{"compound": "BaZrN2", "space_group": "I-42d", "method": "r2SCAN", "lattice parameter a [Å]": 6.003, "c [Å]": 8.627, "theoretical density [g/cm^3]": 5.481, "average nearest-neighbor distance [Å]": 2.249, "Zr–neighbour distance averaged over the 4 closest atoms [Å]": 2.078}